crystal  system  experiment  method  theoretical minimum direct band gap [eV]
α-P₂Zn₃  +1.6% [100] uniaxial strain, lateral dimensions fixed  unstrained P2Zn3 (P42/nmc): band gap 1.5 eV  DFT-PBE  0.252